Simulation summary

Calculations on gas-phase fragmentation of the MoF5(SH)⁻ anion to MoF4(SH)⁻ and atomic fluorine with ωB97M-V//ωB97X-D3(BJ) (remark: not checked against measurements) yield a dissociation energy at 0 K of 4.12 eV.

With HSE, we obtain for the point defect As_N in β-Si3N4 (most favourable atomic arrangement for each defect charge) (remark: not checked against measurements) a relaxation volume (charge +2, Fermi level at the valence band top) of 15.1 Å³, a relaxation volume (charge +2, Fermi level at the conduction band bottom) of 19.6 Å³, a slope of the formation energy with tensile biaxial strain in the (001) plane (charge +2, Fermi level at the valence band top) of -677 meV/% and a slope of the formation energy with tensile strain under uniaxial stress along [100] (charge +2, Fermi level at the valence band top) of -195 meV/%.

With transition-state theory on RPBE//r2SCAN+rVV10, we obtain for the reaction Si-H* + InMe3 → Si-InMe2* + CH4 (ligand exchange on a hydrogen-ended surface) on Si(100)-(2×1), with one H on each dimer atom (1.18 nm² cell) (remark: not checked against measurements) a log10 of the rate of crossing the barrier in s⁻¹ (from the gas at 1 Torr, per free site, 100 °C) of -19.9, a log10 of the rate of crossing the barrier in s⁻¹ (from the gas at 1 Torr, per free site, 200 °C) of -15.7, a log10 of the rate of crossing the barrier in s⁻¹ (from the gas at 1 Torr, per free site, 300 °C) of -12.9 and a log10 of the rate of crossing the barrier in s⁻¹ (from the gas at 1 Torr, per free site, 400 °C) of -10.9.

Calculations on a freestanding 1.86 nm (111) film of Cu (No. 225) (9 monolayers, 300 K, transport along [1-21]) with RPBE on rescaled r2SCAN geometries (remark: not checked against measurements) yield a ballistic conductance per width of 25.9 G₀/nm, a ballistic conductance per cross-sectional area of 1.05 ×10¹⁵ S/m², a ratio to the bulk's ballistic conductance per area of 0.979 and a ratio to the bulk's conductivity (at the same constant relaxation time) of 0.954.

With HSE06 on r2SCAN+rVV10 geometries, we obtain for layered hexagonal (held flat) ZnO with Cd on 16.7% of the cation sites (stress-free, one quasi-random Zn40Cd8O48 cell) (remark: this method missed its lab check) a calculated band gap (counting any defect levels) of 2.26 eV.

With ωB97M-V/SMD//B3LYP-D4, we obtain for the aqueous Si-Si bond oxidation reaction Si(SiH3)(OH)2-SiH3 + H2SO5 (cluster model of silicon) (microsolvated by 3 additional waters, 1 M etchant with its components preassociated, oxidation in a single step) (remark: this method missed its lab check; B3LYP-D4 and ωB97M-V disagree, so the saddle may be misplaced) a Gibbs energy barrier at 25 °C (largest rise from the reactants or any minimum reached first) of 125.7 kJ/mol and a log10 of the Eyring rate per bond in s⁻¹ (25 °C, 1 mol/L of preassociated etchant) of -9.2.

Calculations on FeSi-type PtAl with HSE (remark: not checked against measurements) yield a product ρλ of resistivity and mean free path (constant mean free path) of 38.9 ×10⁻¹⁶ Ω m².

Calculations on SiHI2* dissociation to SiI2* + H* at the (111) surface of molybdenum with r2SCAN+rVV10//rev-vdW-DF2 (remark: not checked against measurements) yield a reaction energy (each species adsorbed separately) of -0.40 eV.

With r2SCAN + Boltzmann transport with a constant mean free path, we obtain for Ti2CdC MAX phase (r²SCAN geometry) (remark: this method missed its lab check; so anisotropic that a polycrystal's value can lie far from the mean) an apparent carrier density from the size of the mean Hall coefficient at 295 K of 1.44 ×10²² cm⁻³ and a Hall mobility at 295 K per nm of mean free path of 3.05 cm²/(V s).

With B2GP-PLYP-D3(BJ)//ωB97X-D3(BJ), we obtain for the gas-phase ion-pair formation e⁻ + Mo(CO)5(PF3) → Mo(CO)5⁺ + PF3⁻ + e⁻ (remark: not checked against measurements) a thermochemical threshold energy at 0 K of 10.53 eV.

Calculations on Mo(CO)6 adsorbed on a full inhibitor layer of hexafluoroacetylacetone (enol) (bound by Hhfac + OH* → C5HO2F6* + H2O; 2.7 per nm²) on a-Al2O3 slab with 7.2 surface OH per nm² (1.11 nm² supercell) with transition-state theory on r2SCAN+rVV10 (remark: not checked against measurements; one patch of a glass that a learned potential made; the slab has a lower form; with estimated vibrations) yield a Arrhenius activation energy of molecular desorption (250 °C) of 0.44 eV, a log10 of the prefactor of molecular desorption in s⁻¹ (250 °C) of 16.4, a log10 of the rate constant of molecular desorption in s⁻¹ (150 °C) of 11.2, a log10 of the rate constant of molecular desorption in s⁻¹ (250 °C) of 12.2 and a log10 of the rate constant of molecular desorption in s⁻¹ (350 °C) of 12.9.

With HSE06 on r2SCAN geometries, we obtain for an In atom (bonded to 6 O at 2.10 to 2.35 Å) (the lower in coupling of 2 such) in amorphous indium gallium zinc oxide with an atomic ratio of In:Ga:Zn = 5:1:6 (quenched sample no. 2, free of defects) (remark: such values missed their lab check, which had only other elements; a learned potential made the glass) a quadrupole coupling C_Q of ¹¹⁵In of 201 MHz.

Calculations on the reaction Si-CH3 + HCl → Si-Cl + CH4 of one molecule with one Si-CH3 bond in hydrogenated amorphous silicon carbide (SiC:H) with 42% H (modelled as Si40C44H60) (at one 1.89 Å bond picked as typical, with the attacked Si bonded to 4 C, and the leaving C to 3 H and 1 Si at angles of 111°, 111° and 112° to the bond) with r2SCAN+rVV10 (remark: not checked against measurements; the glass is a bond-switching model) yield an energy of the molecule beside the bond before it reacts (relative to the free gas and the empty glass) of 0.70 eV.

Calculations on the point defect C_N in cubic BN (-1 charge state, 1 × 10²⁰ defects per cm³, excluding phonon scattering by free carriers) with r2SCAN + T-matrix and Boltzmann transport (remark: this method missed its lab check on dopants that give free carriers) yield a mean phonon-defect scattering rate from the mass change alone (3 THz) of 0.00056 ns⁻¹, a mean phonon-defect scattering rate from the mass change alone (4 THz) of 0.0018 ns⁻¹, a mean phonon-defect scattering rate from the mass change alone (6 THz) of 0.0094 ns⁻¹, a mean phonon-defect scattering rate from the mass change alone (8 THz) of 0.031 ns⁻¹, a mean phonon-defect scattering rate from the mass change alone (12 THz) of 0.19 ns⁻¹ and a mean phonon-defect scattering rate from the mass change alone (16 THz) of 0.91 ns⁻¹.

Calculations on interstitial O at the coincidence interface of Al-terminated θ-CuAl2(001) with two sheets of graphene (one solute atom per 1.08 nm², matched at 3:20 surface cells, rotated by 15°, graphene strained by 3.5% and -0.4%) with rev-vdW-DF2 (remark: the same calculation in r2SCAN missed its lab check; an idealized interface, with no sites tried inside the graphene) yield a Rice-Wang change in the work of separation per solute atom (negative if embrittling) (solute on the graphene fracture surface) of 4.94 eV.

Calculations on the reaction SiI* → I* + Si* on Si-terminated TiSi(210) (axes b < c < a) with optB88-vdW//rev-vdW-DF2 (remark: the same calculation in rev-vdW-DF2 missed its lab check) yield an activation barrier from the adsorbed reactant of 0.13 eV.

Calculations on polar orthorhombic (Pca21) Hf0.5Zr0.5O2 with Sn on 6.25% of the cation sites and uncompensated vacancies on 1.56% of the O sites (stress-free, one quasi-random Hf15Zr15Sn2O63 cell, uniform polarization reversal with oxygen crossing the cation planes, through Pbcm) with GGA-PBEsol (remark: not checked against measurements) yield a switching barrier of 142.6 meV per formula unit, an energy of the reversed state relative to the start, with the dopants left in place of 1.5 meV per formula unit and a spontaneous polarization (half the charge switched along c) of 67.2 μC/cm².

With r2SCAN+rVV10, we obtain for (0001)-oriented wurtzite Al0.67Sc0.33N between shorted (111)-oriented aluminum electrodes (8 cation planes thick, ordered alloy with zigzag chains of the rarer cation, fcc Al strained to fit the film, abrupt single-domain model, with 1/3 O added for each outermost cation at its top interface, polarized toward the top interface, at the interface that the polarization points toward) (remark: not checked against measurements; an electrode reconstructed) an areal density of contacts from the film's Sc to the electrode's Al of 10.9 per nm², a shortest length of contacts from the film's Sc to the electrode's Al of 3.19 Å and a mean length of contacts from the film's Sc to the electrode's Al of 3.22 Å.

Calculations on SiH2 on the (101) face of low-cristobalite SiO2 bearing 4.9 single silanol groups per nm² (adsorbed without dissociation, 0.61/nm²) with r2SCAN+rVV10 (remark: at best metastable, as a reacted form is lower in r2SCAN+rVV10) yield a shortest bond from adsorbate Si to surface O of 1.97 Å and a largest change in Si-H bond length on adsorption of -0.018 Å.

Calculations on cyclo-CH(CH3)CH2CH2CH2CH2_ads at the Ir(111) surface with rev-vdW-DF2 yield a longest C-C bond length within the adsorbate of 1.54 Å and a C-H bond length within the adsorbate of 1.16 Å.

Calculations on the Si_Ga-Va_In complex in InGaZnO4 (No. 10) (row-ordered Ga/Zn, charge state -2, C1 symmetry) with PBEsol at r2SCAN's lattice yield a mean distance from Si to 4 O neighbours (for the defect's Si) of 1.668 Å.

Calculations on the reaction Ru(tmm)(CO)3 → Ru(tmm)(CO)2* + CO (Ru(tmm)(CO)3 = tricarbonyl(trimethylenemethane)ruthenium) at a full inhibitor layer of acetic acid (bound by AcOH + OH* → C2H3O2* + H2O; 5.7 per nm²), less one molecule per cell, on wurtzite-structure (B4) CoO(0001) with 5.7 bridging OH per nm², standing in for the native oxide of cobalt (1.40 nm² supercell) with r2SCAN+rVV10 yield a Bader charge of the reacting O atom at the transition state of -1.25 e, a Bader charge of the reacting Ru atom at the transition state of 0.86 e and a Bader charge of the reacting C atom at the transition state of 1.14 e.

With HISS + transition-state theory with a kT/h prefactor, we obtain for a Ga dangling bond (backed by two As and one O) near the interface of Al2O3 on cation-terminated In0.5Ga0.5As(001) (0.5 Å into the In0.5Ga0.5As from interface 2, the lower cation-terminated (001) face of In0.5Ga0.5As against Al2O3, total charge +1, reaction: Ga-H + H in a bond of the channel → bare Ga + H2) (remark: one path at one site in one model; the bonds that change differ from those named; not checked against measurements) a log10 of the zero-point-corrected forward rate per second (at 125 °C) of 1.1, a log10 of the zero-point-corrected forward rate per second (at 400 °C) of 6.1, a log10 of the zero-point-corrected reverse rate per second (at 125 °C) of 0.9 and a log10 of the zero-point-corrected reverse rate per second (at 400 °C) of 6.0.

Calculations on the aqueous cleavage of the Ge-O bond of GeCl3-OGeH3 (a cluster model of GeO2) by HF with H3O⁺ (3 further explicit waters, etchant at 1 mol/L, its parts already together, associative path) with ωB97M-V/SMD//B3LYP-D4 (remark: this method missed its lab check; in ωB97M-V/SMD it lies below a neighboring minimum, so is no barrier from that side) yield a Gibbs energy of the second transition state relative to the separated reactants (H transfer, 25 °C) of 33.7 kJ/mol.

Calculations on diffusion of the Co self-interstitial along the coincidence interface of B20 CoSi(001) with TiN(001) (4:9 coincidence cell, rotation angle 0°, TiN strained by -2.4% and -2.4%) with GGA-PBEsol (remark: the same calculation in r2SCAN missed its lab check; an idealized interface; not relaxed in its magnetic state; the interface was relaxed in a higher electronic state) yield a segregation energy from the same defect in bulk CoSi (negative if bound) of -4.72 eV.

Calculations on the gas-phase dissociative ionization e⁻ + TiCl(OH)3 → Ti(OH)3 + Cl⁺ + 2 e⁻ with r2SCAN-D4//ωB97X-D3(BJ) (remark: not checked against measurements) yield a thermochemical threshold energy at 0 K of 17.53 eV.

Calculations on a neutral P atom on As's site in clean GaAs(110) (1.35 nm² cell) with r2SCAN+rVV10 yield a Bader charge of the P atom (in the top atomic layer) of -0.81 e, a Bader charge of the P atom (in the second atomic layer) of -0.90 e, a Bader charge of the P atom (in the third atomic layer) of -0.90 e, a Bader charge of the P atom (in the fourth atomic layer) of -0.90 e and a Bader charge of the P atom (in the sixth atomic layer) of -0.90 e.

Calculations on HfO2, tetragonal, S.G. P42/nmc (epitaxial constraint: polar phase (111), biaxial strain -1%, orientation chosen by lowest energy for this phase) with DFT-LDA (remark: not checked against measurements) yield a mean optical permittivity of 5.22.

With scalar-relativistic r2SCAN, we obtain for the Al + Xe system (two neutral atoms in free space) (for the lowest state found, signed by the polarity of the xenon end) a dipole moment (2 Å apart) of 4.88 D, a dipole moment (2.2 Å apart) of 4.36 D, a dipole moment (2.4 Å apart) of 3.71 D, a dipole moment (2.6 Å apart) of 3.04 D, a dipole moment (2.8 Å apart) of 2.41 D and a dipole moment (3 Å apart) of 1.85 D.

Calculations on Sr-Ge co-doped wurtzite GaN with 25% Sr and 25% Ge on the cation sites (0 GPa, Ga24Sr12Ge12N48 quasirandom supercell, single configuration) with HSE (remark: not checked against measurements) yield a lattice constant a of 3.394 Å and a lattice constant c of 5.358 Å.

Calculations on surface decomposition of OSiO* to SiO* + O* on the Si termination of tetragonal-phase MoSi2(112) with r2SCAN+rVV10//rev-vdW-DF2 (remark: not checked against measurements; the surface itself rearranges) yield a reaction energy (each species adsorbed separately) of 0.82 eV.

With CCSD(T)//ωB97X-D3(BJ), we obtain for the reaction CoS(g) → Co(g) + S(g) (remark: not checked against measurements) a bond dissociation energy at 0 K of 3.82 eV.